Simulation summary

[DFT (r2SCAN)] CdZnTe₂ (Cm): orientationally averaged effective hole mass (harmonic average) = 0.259 mₑ
[DFT (PBEsol)] Ga₂Al₂SbAs₃ (Fmm2), +1.8% [001]/[010] shear strain: orientationally averaged effective hole mass (harmonic average) = 0.132 mₑ, strain-induced change in total energy = 1.175 meV atom⁻¹, σ_shear = 0.854 GPa
[DFT (PBE)] SiSbAsO₇ (P6₃), (112̄0) biaxial strain, ε∥ = +2.4%, ε⊥ = 0: orientationally averaged effective hole mass (harmonic average) = 3.224 mₑ, strain-induced change in total energy = 7.402 meV atom⁻¹, direction-averaged in-plane stress σip (positive for tension) = 3.680 GPa
[DFT (LDA)] ZnSiO₃ (Ibam), under uniaxial strain of +1% in the [010] direction: orientationally averaged effective hole mass (harmonic average) = 1.642 mₑ
[DFT (PBEsol)] Zn₃S₂Se (P3m1), pressure: 3 GPa: orientationally averaged effective hole mass (harmonic average) = 0.318 mₑ
[GFN1-xTB (tight binding)] WMo₃S₈, 2D slab, uniaxially strained by +4.5% along a shortest lattice vector: orientationally averaged effective hole mass (harmonic average) = 1.046 mₑ, strain-induced change in total energy = 14.97 meV atom⁻¹, in-plane uniaxial stress (+ tensile, − compressive) = 3.303 N/m
[DFT (PBEsol)] BaSrHfZrO₆ (R3̄m) (remark: doubtful): orientationally averaged effective hole mass (harmonic average) = 1.189 mₑ
[DFT (PBEsol)] NaLiHfMoO₆ (R3): orientationally averaged effective hole mass (harmonic average) = 2.441 mₑ